Simulation summary

Within DFT (PBEsol), the (010) surface of LaSeO3F (space group P2_1/m) (thickness t = 14.7 Å) (remark: doubtful: the cells may differ in a second way, such as a distortion that only some of them made, so their differences needn't come from the stated change) is found to have an ionisation energy of 6.6 eV.